Calculated properties

HfO2 in Pca21, vacancy of Hf next to a vacancy of O, charge -1, spin 1/2, on the O site with 3 Hf at a mean 2.10 Å, about C1 symmetry
functional: PBEsol on HSE06 geometries
remark: this charge is never the stable one; the electron may be partly the host's own
total hafnium spin population: -0.02 electrons
total oxygen spin population: 1.02 electrons

monoclinic ordered Hf₀.₅Zr₀.₅O₂ in Pc, N_O, polar orthorhombic polymorph, (001) planes occupied alternately by hafnium and zirconium, net charge 0, electron spin 1/2, at the oxygen position averaging 2.11 Å from 2 Hf and 1 Zr, symmetry close to C1
functional: PBEsol on HSE06 geometries
remark: this charge is never the stable one
total hafnium spin population: 0.00 electrons
total nitrogen spin population: 0.76 electrons
total oxygen spin population: 0.25 electrons
total zirconium spin population: -0.01 electrons